BLYP predicts that trigonal B2Al4AsSb5 in No. 156 (+6.75% shear strain between [0001] and [1-100]) has a strain-induced change in total energy of 11.81 meV atom⁻¹ and a shear stress τ of 2.063 GPa.

r2SCAN+rVV10 gives cubic Ti-In-Sn compound Ti6InSn in No. 200 a density of electronic states g(E) within roughly 0.2 eV on either side of the Fermi level of 1.442 states/eV per atom.

SCAN+rVV10 predicts that MnCr2Se4 in P-1 (remark: doubtful: it includes the strain energy of another functional's geometry) has a formation energy from the elements of -0.79 eV atom⁻¹.

PBEsol gives BaLuTe2 in P4/mmm a (ρλ)_avg over directions of 21.10 10⁻¹⁶ Ω m², an in-plane ρλ product of 20.91 10⁻¹⁶ Ω m², a ρλ along the c-axis of 21.49 10⁻¹⁶ Ω m² and a ν (Hill average) of 0.298.

AM05 gives cubic Ti-Ir-Cu-Al compound TiIrCuAl in No. 216 a calculated band-gap energy of 0.00 eV.

r2SCAN gives orthorhombic Ga2BP3 in No. 36 a theoretical density of 3.971 g/cm3, a nearest-neighbor distance averaged over all atoms of 2.107 Å, a lattice parameter along the a axis of 10.89 Å, a b-axis lattice constant of 6.279 Å, a unit cell dimension c of 5.951 Å and a Ga–neighbour distance averaged over the 4 closest atoms of 2.352 Å.

SOGGA predicts that trigonal HfSn4S6Se4 in No. 156 (remark: doubtful: the gap is so narrow that the bands may be inverted) has an electron effective mass m* of 0.41 m_0.

MACE-MPA-0+D3(BJ) (machine-learned potential) gives trigonal Ag2InGaO4 (silver indium gallium oxide) in No. 164 a bulk modulus B_0 of 120 GPa.

SevenNet-0 (machine-learned potential) predicts that tetragonal Ta-Al-W compound Ta4AlW5 in No. 123 (+1% biaxial strain in the (001) plane) has a strain-induced change in total energy of 1.939 meV atom⁻¹ and a direction-averaged in-plane stress σ_ip (positive for tension) of 1.891 GPa.

rVV10 predicts that trigonal Hf2Ti2SSe7 in No. 156 has a C33 of 41.32 GPa, a C44 of 11.90 GPa and a ν (Hill average) of 0.241.

PBEsol predicts that tetragonal Be2SSe in No. 115 (-0.8% uniaxial strain along [110]) has a calculated band-gap energy of 2.23 eV.

PBEsol+U predicts that hexagonal SrZnSi (strontium zinc silicide) in No. 194 has a density of electronic states g(E) within roughly 0.2 eV on either side of the Fermi level of 0.243 states/eV per atom.